Calculated properties

CuAl₂ (I4/mcm, #140), random substitution of aluminum by germanium, 9% of Al sites, equivalent to 6.2 per 100 total lattice sites by PBEsol → shortest Ge–Ge distance 2.65 Å, minimum interatomic distance r_min for Ge-Cu pairs 2.54 Å, minimum interatomic distance r_min for Ge-Al pairs 2.59 Å, shortest Cu–Cu distance 2.41 Å, minimum interatomic distance r_min for Cu-Al pairs 2.52 Å, shortest Al–Al distance 2.66 Å